| compound | symmetry | case | functional | result |
|---|---|---|---|---|
| Ba5Ga5Sn | P-6m2 | +3.6% biaxial strain in the (0001) plane, other dimensions held | GGA-PBEsol | electronic density of states near the Fermi level (within about 0.4 eV) 0.443 states/eV per atom; E_strain 17.37 meV/atom; average in-plane stress (tensile positive) 2.210 GPa |
| Hf6Co4Cu5Au | #38 | under uniaxial strain of -1.6% in the [001] direction | HSE | electronic density of states near the Fermi level (within about 0.4 eV) 0.419 states/eV per atom; E_strain 2.201 meV/atom; σ (uniaxial, tension positive) -2.631 GPa |
| Zr2Nb4TaMoGe4 | #107 | - | optB88-vdW | electronic density of states near the Fermi level (within about 0.4 eV) 0.566 states/eV per atom |
| ordered Ti2AlSn2.5Ge0.5 | #8 | - | TM | electronic density of states near the Fermi level (within about 0.4 eV) 0.450 states/eV per atom |